Computed values

At the DFT (r2SCAN) level, BeZrP2 (I-42d) shows a formation energy of -0.52 eV per atom.
According to Boltzmann equation in r2SCAN, with Mg's mass set to 65.4, Co2MgO4 (Fd-3m) (temperature: 300, mass of: Mg, mass: 65.4) has a share of κ_lat due to interband phonon tunnelling at 300 K (r2SCAN, Boltzmann equation, mass substitution on one element) of 1.82 %, a r2SCAN BTE 4ph share of heat-carrying phonon scattering at T = 300 K with mass substitution on one element of 2.4 %, a phonon MFP at 50% κL accumulation at 300 K from the r2SCAN BTE with the atomic mass of one element modified of 146.2 nm, a r2SCAN phonon thermal conductivity in the a direction at 300 K from Boltzmann transport theory with one element's mass artificially altered of 50.93 W/(m K), a b-direction κph at 300 K from the Peierls–Boltzmann equation at the r²SCAN level, with one element assigned a different atomic mass of 50.93 W/(m K) and a κph ∥ c (300 K, phonon BTE, DFT-r2SCAN, modified mass for one element) of 50.93 W/(m K).
At the Boltzmann equation in r2SCAN+rVV10 level, GeAsP (Pbam) (temperature: 300) (remark: relaxed again to a volume 9% smaller than its try's) shows an average lattice thermal conductivity at 300 K from the Boltzmann transport equation with r2SCAN of 15.08 W/(m K), a lattice thermal conductivity along the least conductive direction at 300 K (BTE, r2SCAN) of 1.93 W/(m K), a ratio of maximum to minimum directional lattice thermal conductivity at 300 K from the Boltzmann transport equation with the r2SCAN functional of 19.81, a ⟨Γ/ω⟩ (phonon BTE, r2SCAN, 300 K) of 0.38 % and a wave-like tunneling fraction of the lattice thermal conductivity at 300 K from the Boltzmann transport equation with r2SCAN of 0.38 %.
According to r2SCAN+rVV10, AlScCO (P6_3mc) has a shear elastic modulus of 128 GPa and an elastic modulus (E) of 314 GPa.